Computed values

Ca5MgZn2 (I4/mcm), (110) surface, ending in Ca4Zn2 over Zn and, on the other side, ending in Zn over 2 Ca by r2SCAN -> mean surface energy 0.68 J/m², mean tensile surface stress averaged over directions 0.2 N/m
AgHgPS4 (No. 7), (001) face, half a layer of Hg termination above S by r2SCAN -> mean surface energy 0.31 J/m², mean tensile surface stress averaged over directions 0.1 N/m
lanthanum gold germanide (La3Au4Ge4) (No. 71), (001) face, half a layer of La termination above 2 Au and, on the other side, half a layer of La termination above LaGe2 by r2SCAN -> mean surface energy 1.15 J/m², mean tensile surface stress averaged over directions 0.8 N/m
manganese iron boride (MnFeB2) (No. 38), (100) face, MnB termination above FeB and, on the other side, FeB termination above MnB by r2SCAN -> mean surface energy 3.04 J/m², mean tensile surface stress averaged over directions 3.6 N/m